{"compound": "Hf3PtS4Te4", "space_group": "P2/m", "system": "neutral Te monovacancy (V_Te) (site 2 of 2), 24-atom cell, μi = μi(pure element)", "method": "r2SCAN+D3(BJ)", "formation energy [eV]": 2.81}
{"compound": "Cd6SSe2Te3", "space_group": "Pmm2", "system": "neutral Te-on-Se antisite, 24-atom cell, from the pure elements", "method": "HSE06", "formation energy [eV]": 0.33}
{"compound": "LaYSbTe", "space_group": "R3m", "system": "neutral Sb vacancy, 28-atom cell, from the pure elements", "method": "HSE06", "remark": "doubtful: it includes the strain energy of another functional's geometry", "formation energy [eV]": 3.91}
{"compound": "RuCu4Al5", "space_group": "Cm", "system": "neutral Cu on the Al site (Cu_Al) (next to 3 Al, 7 Cu and 1 Ru), 30-atom cell, μi = μi(pure element)", "method": "HSE06", "remark": "doubtful: it includes the strain energy of another functional's geometry", "formation energy [eV]": 1.10}
{"compound": "InGa7As3Sb5", "space_group": "Pm", "system": "neutral Sb monovacancy (V_Sb) (site 2 of 5), 32-atom cell, μi = μi(pure element)", "method": "PBEsol+D3(BJ)", "remark": "doubtful: it includes the strain energy of another functional's geometry", "formation energy [eV]": 2.25}
{"compound": "Y3Sc3In2N8", "space_group": "P2/m", "system": "neutral In monovacancy (V_In) (site 2 of 2), 32-atom cell, μi = μi(pure element)", "method": "r2SCAN+rVV10", "formation energy [eV]": 6.30}
{"compound": "Ba4ZnAl", "space_group": "P4/mmm", "system": "neutral Zn monovacancy (V_Zn), 24-atom cell, μi = μi(pure element)", "method": "PBEsol", "formation energy [eV]": 0.81}
{"compound": "Pd6Au5Al", "space_group": "Immm", "system": "neutral Pd vacancy (next to 2 Al, 6 Au and 5 Pd), 24-atom cell, from the pure elements", "method": "PET-MAD-S 1.6 (machine-learned potential)", "remark": "doubtful: it relaxed to a cell whose proportions differ from the given one's by over 8%", "formation energy [eV]": 1.17}
{"compound": "Ti3SiO8", "space_group": "Cm", "system": "neutral Ti vacancy (4-fold site), 36-atom cell, from the pure elements", "method": "HSE06", "remark": "doubtful: it includes the strain energy of another functional's geometry", "formation energy [eV]": 16.00}
{"compound": "KAlC2O6", "space_group": "R-3", "system": "neutral Al monovacancy (V_Al), 40-atom cell, μi = μi(pure element)", "method": "HSE06", "remark": "doubtful: it includes the strain energy of another functional's geometry", "formation energy [eV]": 14.46}
{"compound": "NpAsSe", "space_group": "P4/nmm", "system": "neutral As monovacancy (V_As), 24-atom cell, μi = μi(pure element)", "method": "PET-OMat-S (machine-learned potential)", "formation energy [eV]": 1.42}
{"compound": "RuNiAl12", "space_group": "Amm2", "system": "neutral Al vacancy (next to 10 Al and 1 Ni), 42-atom cell, from the pure elements", "method": "LDA", "remark": "doubtful: it includes the strain energy of another functional's geometry", "formation energy [eV]": -0.16}
{"compound": "TiCuAl4", "space_group": "I4/mmm", "system": "neutral Cu monovacancy (V_Cu), 24-atom cell, μi = μi(pure element)", "method": "PET-OMat-S (machine-learned potential)", "formation energy [eV]": 1.35}
{"compound": "PbCd5S3Se3", "space_group": "Cm", "system": "neutral S monovacancy (V_S) (next to 2 Cd and 2 Pb), 36-atom cell, μi = μi(pure element)", "method": "r2SCAN+rVV10", "remark": "doubtful: it includes the strain energy of another functional's geometry", "formation energy [eV]": 2.26}
{"compound": "ScAuIn5", "space_group": "P4/mmm", "system": "neutral Sc on the In site (Sc_In) (12-fold site), 28-atom cell, μi = μi(pure element)", "method": "r2SCAN", "formation energy [eV]": -1.33}
{"compound": "Ba4PtO6", "space_group": "R-3c", "system": "neutral O monovacancy (V_O), 44-atom cell, μi = μi(pure element)", "method": "PBEsol", "formation energy [eV]": 2.88}
{"compound": "Pt3Cu2Al3", "space_group": "P4mm", "system": "neutral Cu monovacancy (V_Cu) (next to 4 Al and 8 Pt), 32-atom cell, μi = μi(pure element)", "method": "PBEsol", "formation energy [eV]": 0.77}
{"compound": "MgCd4Zn3S8", "space_group": "Pm", "system": "neutral S monovacancy (V_S) (site 5 of 8), 32-atom cell, μi = μi(pure element)", "method": "r2SCAN+D3(BJ)-ATM", "remark": "doubtful: it includes the strain energy of another functional's geometry", "formation energy [eV]": 2.99}
{"compound": "PtPd3In4", "space_group": "R3", "system": "neutral Pt monovacancy (V_Pt), 32-atom cell, μi = μi(pure element)", "method": "PET-OMAD-S (machine-learned potential)", "formation energy [eV]": 1.21}
{"compound": "CoAl3", "space_group": "Cmcm", "system": "neutral Al monovacancy (V_Al) (12-fold site), 24-atom host supercell, Co-rich regime", "method": "HSE06", "remark": "doubtful: it includes the strain energy of another functional's geometry", "formation energy [eV]": 0.60}
{"compound": "Hf3B2Bi", "space_group": "P63/mmc", "system": "neutral Bi monovacancy (V_Bi), 36-atom cell, μi = μi(pure element)", "method": "PET-MAD-S 1.6 (machine-learned potential)", "formation energy [eV]": 1.68}
{"compound": "HfTi4NbN6", "space_group": "P3m1", "system": "neutral Hf on the Ti site (Hf_Ti) (site 1 of 4), 48-atom cell, μi = μi(pure element)", "method": "LDA", "remark": "doubtful: it includes the strain energy of another functional's geometry", "formation energy [eV]": -0.11}
{"compound": "Ge2Si3C3", "space_group": "Amm2", "system": "neutral Si monovacancy (V_Si) (3-fold site), 32-atom cell, μi = μi(pure element)", "method": "LDA", "remark": "doubtful: it includes the strain energy of another functional's geometry", "formation energy [eV]": -0.41}
{"compound": "Zr2PtNiGe4", "space_group": "Pm", "system": "neutral Ni on the Ge site (Ni_Ge) (next to 3 Ge, 2 Ni, 1 Pt and 3 Zr), 32-atom cell, μi = μi(pure element)", "method": "r2SCAN", "remark": "doubtful: it includes the strain energy of another functional's geometry", "formation energy [eV]": 0.55}